Calculated properties

[r2SCAN+U+rVV10] rhombohedral Na2MnCl6 (R-3): in-plane (ab) hole effective mass = 3.1 m0, hole eff. mass (c direction) = 0.86 m0
[DFT-r2SCAN] tetragonal La2CoIn8 (P4/mmm): relative change in magnetic moment per unit volumetric strain, (dM/M)/(dV/V) = 5.37, bulk modulus B = 58.8 GPa